First-principles data

formula  space group  functional  electron effective mass [m_e]
K2BaUSe4  P2/m  r2SCAN+rVV10  2.80
LiTlZn2O4  I-42m  r2SCAN  0.22
VClF  C2/m  r2SCAN+U+rVV10  3.00
CuHfF6  Fm-3m  r2SCAN  2.30
K3InV2O8  P-3m1  r2SCAN  5.80
Ra3In2O5Cl2  I4/mmm  r2SCAN  0.29
scheelite DyVO4  -  r2SCAN  3.20
La2SiCl2  P-3m1  r2SCAN+rVV10  0.40
CuGaGeS4  I-4  r2SCAN  0.42
NH4Sm(C2O4)(SO4)·H2O  P21/c  r2SCAN+rVV10  4.10
K3CdH5  I4/mcm  r2SCAN  0.71
HgIr2S4  Fd-3m  r2SCAN  0.43
ZnCoGe2O6  P-1  r2SCAN+U  0.33
Na2AgPaTe4  P2/m  r2SCAN+rVV10  11.00
Tl3Ba2US6  C2/m  r2SCAN+rVV10  4.90
KGaCl4  Pnma  r2SCAN+rVV10  0.59
Ba2HoPaSb4  P2/m  r2SCAN+rVV10  0.40
Rb2BeGeO4  Fddd  r2SCAN  0.45
Bi2MoO4(TeO3)2  C2/c  r2SCAN+rVV10  1.80
NaMn(SO4)2  C2/m  r2SCAN+U  14.00
Sr2CaIrO6  Fm-3m  r2SCAN  0.85
LaGaBr4  C2/m  r2SCAN+rVV10  2.10
Y2AlCrO6  P21/c  r2SCAN+U  5.90
Cs3Pm(PO4)2  P-3m1  r2SCAN  0.71
CaH2Cl6  C2/c  r2SCAN+rVV10  12.00
RbLiRuO4  P6_3  r2SCAN  15.00
Ba2Gd(BO3)2Cl  P2_1/m  r2SCAN  1.80
Zr3Sn2Se8  C2/m  r2SCAN+rVV10  0.46
AgMn(PO4)2  C2/m  r2SCAN+U  1.60
Sm3DyN4  Pm-3m  r2SCAN  0.16
Cs2Al2Si3O10  Fdd2  r2SCAN  0.46
C24H26O6S2  P-1  r2SCAN+rVV10  5.70